DFT results

Task: estimate the r²SCAN with semicore states result for a Ga atom (bonded to 4 O at 1.82 to 1.88 Å) in amorphous InGaZnO4 of low density (5.24 g/cm³) (defect-free, quenched sample 4) (remark: such values missed their lab check; a learned potential made the glass).
Answer: ⁷¹Ga quadrupole coupling C_Q (eQV_zz/h) 16.0 MHz

Task: estimate the LAK on r²SCAN geometries result for a Ga atom (bonded to 4 O; 2.26 Å from the defect) at interstitial H (charge -1; as a hydroxyl; nearest metals Ga at 2.3 Å, Zn at 2.4 Å, Zn at 2.5 Å, Zn at 2.6 Å and Zn at 2.6 Å) in amorphous multicomponent oxide with In, Ga and Zn cations in a mole ratio of 1:3:6 (remark: such values missed their lab check; a learned potential made the glass; metals trap two of the electrons, and in HSE06 such forms are almost never as stable as charge +1; includes a lasting rearrangement of the glass).
Answer: ⁷¹Ga quadrupole coupling C_Q (eQV_zz/h) -20.6 MHz

Task: estimate the HSE06 on r²SCAN geometries result for a Ga atom (bonded to 5 O at 1.87 to 2.06 Å) in amorphous multicomponent oxide with In, Ga and Zn cations in a mole ratio of 1:3:2 (pristine structure from quench run 3) (remark: such values missed their lab check; a learned potential made the glass).
Answer: ⁷¹Ga quadrupole coupling C_Q (eQV_zz/h) -15.1 MHz

Task: estimate the HSE06 on r²SCAN geometries result for a Ga atom (bonded to 4 O; 3.80 Å from the defect) at interstitial H (charge +1; as a hydroxyl; nearest metals Zn at 2.4 Å, Zn at 2.6 Å, In at 2.7 Å, In at 2.7 Å and In at 2.8 Å) in amorphous multicomponent oxide with In, Ga and Zn cations in a mole ratio of 2:2:1 (remark: such values missed their lab check; a learned potential made the glass; the sign means little, as η is near 1).
Answer: ⁷¹Ga quadrupole coupling C_Q (eQV_zz/h) -10.4 MHz

Q: What does LAK on r²SCAN geometries give for a Ga atom (bonded to 4 O; 1.74 Å from the defect) at an O vacancy (charge +2; the missing O was bonded to 1 In and 2 Ga; nearest metals Ga at 1.7 Å, Ga at 1.9 Å, In at 2.2 Å, In at 3.2 Å and Ga at 3.5 Å) in amorphous In-Ga oxide (In:Ga = 1:2) (remark: such values missed their lab check; a learned potential made the glass)?
A: The ⁷¹Ga quadrupole coupling C_Q (eQV_zz/h) is -20.5 MHz.

Task: estimate the r²SCAN result for a Ga atom (bonded to 4 O; 2.96 Å from the defect) at interstitial H (charge +1; as a hydroxyl; nearest metals Zn at 2.4 Å, Ga at 2.5 Å, In at 2.6 Å, In at 2.9 Å and Ga at 3.0 Å) in amorphous multicomponent oxide with In, Ga and Zn cations in a mole ratio of 3:2:1 (remark: such values missed their lab check; a learned potential made the glass; the sign means little, as η is near 1).
Answer: ⁷¹Ga quadrupole coupling C_Q (eQV_zz/h) -12.1 MHz and asymmetry parameter η of the electric field gradient tensor 0.90

Q: What does r²SCAN give for a Ga atom (bonded to 5 O; 3.97 Å from the defect) at an O vacancy (charge 0; the missing O was bonded to 3 Ga; nearest metals Ga at 1.7 Å, Ga at 1.9 Å, Ga at 3.1 Å, Ga at 3.2 Å and Ga at 3.7 Å) in amorphous Ga2O3 (remark: such values missed their lab check; a learned potential made the glass; includes a lasting rearrangement of the glass)?
A: The ⁷¹Ga quadrupole coupling C_Q (eQV_zz/h) is -20.2 MHz and the asymmetry parameter η of the electric field gradient tensor is 0.38.

Task: estimate the HSE06 on r²SCAN geometries result for a Ga atom (bonded to 4 O; 3.78 Å from the defect) at an O vacancy holding one H (charge +1; as H on metal; the missing O was bonded to 1 Ga and 3 Zn; nearest metals Zn at 1.7 Å, Zn at 1.8 Å, Zn at 2.6 Å, Ga at 3.2 Å and Ga at 3.2 Å) in amorphous Ga-Zn oxide (Ga:Zn = 1:1) (remark: such values missed their lab check; a learned potential made the glass; includes a lasting rearrangement of the glass; the sign means little, as η is near 1).
Answer: ⁷¹Ga quadrupole coupling C_Q (eQV_zz/h) -28.6 MHz